DFT results

At the r²SCAN level, Ta2Ce3N6 (space group I4/mmm) shows a density of states at the Fermi energy including spin-orbit interaction of 0.51 per eV per atom.
According to r²SCAN, Ir3Mg2Si (space group R-3m) has a density of states at the Fermi energy including spin-orbit interaction of 0.81 per eV per atom and a cohesive energy Ec including the spin-orbit interaction of 5.06 eV per atom.
At the r²SCAN level, Sc5HfPt6 (space group Immm) shows a mean Bader charge on scandium atoms of 1.69 e, a mean Bader charge on hafnium atoms of 1.87 e and a mean Bader charge on platinum atoms of -1.72 e.
At the r²SCAN level, FeMo5V6 (space group Immm) shows a K0 of 215 GPa.